DFT results

formula	space group	case	functional	result
PbBi	Fm-3m	(001) surface, 12.8 Å film	GGA-PBEsol	vacuum work function 3.89 eV
ScTaRu2Si2	Pmn21	neutral Ru-on-Ta antisite, 24-atom cell	GGA-PBE	average nearest-neighbor outward relaxation at the defect site -0.027 angstrom; maximum atomic displacement in the host lattice 0.215 angstrom